DFT results

According to optB88-vdW, K2Hg(CN)4 (Fd-3m) has a computed minimum vertical gap between the valence and conduction bands of 5.90 eV. According to r2SCAN meta-GGA, KZn₄(BO₃)₃ (P2/c) has a unit-cell edge length a of 6.900 Å, a unit cell dimension b of 4.995 Å and a cell length c of 12.519 Å.